Simulation summary

- Sc3Ru2Ir (space group P4/mmm, no. 123), (110) surface, 9.0-Å-thick slab: PET-OMAD-S (machine-learned potential) surface energy per unit area 2.07 J m-2
- In2Te3 (space group R-3c, no. 167), (0001) surface, 10.0-Å-thick slab: PET-OMAD-S (machine-learned potential) surface energy per unit area -0.02 J m-2
- CuBSSe (space group Cc), (010) surface, 10.8 Å film: HSE06 hybrid DFT surface energy per unit area 0.29 J m-2
- Y8C4Bi (space group C2/m, no. 12), (110) surface, 6.9-Å-thick slab: r2SCAN meta-GGA surface energy per unit area 1.20 J m-2
- VRh2Ga (space group I4/mmm, no. 139), (100) surface, 3.9-Å-thick slab: DFT (PBEsol) surface energy per unit area 2.34 J m-2
- FePt2Ni2 (space group R3m, no. 160), (11-20) surface, 9.3-Å-thick slab: optB88-vdW (remark: doubtful: it includes the strain energy of another functional's geometry) surface energy per unit area 2.39 J m-2
- Rb2CaZn2Se4 (space group C2/m), (010) surface, 8.2 Å film: DFT (PBEsol) surface energy per unit area 0.52 J m-2
- SrPd2In (space group R-3m, no. 166), (10-10) surface, 8.0-Å-thick slab: SevenNet-0 (machine-learned potential) surface energy per unit area 0.77 J m-2
- Pt4Pd3Sb (space group I4/mmm), (100) surface, 6.0 Å film: HSE06 hybrid DFT (remark: doubtful: it includes the strain energy of another functional's geometry) surface energy per unit area 1.55 J m-2
- Ga3NAsSb (space group Imm2, no. 44), (010) surface, 3.9-Å-thick slab: MACE-MPA-0 (machine-learned potential) surface energy per unit area 0.33 J m-2
- NbCo (space group Pnma, no. 62), (010) surface, 4.0-Å-thick slab: DFT (PBEsol) surface energy per unit area 2.61 J m-2
- Pd3Au4Cu (space group C2/m, no. 12), (010) surface, 8.0-Å-thick slab: r2SCAN meta-GGA surface energy per unit area 1.38 J m-2
- EuIrSn2 (space group Cmcm, no. 63), (001) surface, 15.0-Å-thick slab: r2SCAN meta-GGA surface energy per unit area 0.95 J m-2
- Sc3PdAl3Si2 (space group P-62m, no. 189), (10-10) surface, 17.1-Å-thick slab: PET-OMAD-S (machine-learned potential) surface energy per unit area 1.53 J m-2
- CrMoAs2 (space group Pmc2_1, no. 26), (010) surface, 6.2-Å-thick slab: r2SCAN meta-GGA surface energy per unit area 2.28 J m-2
- V4Mo5 (space group I4/mmm, no. 139), (110) surface, 19.4-Å-thick slab: DFT (PBEsol) surface energy per unit area 2.96 J m-2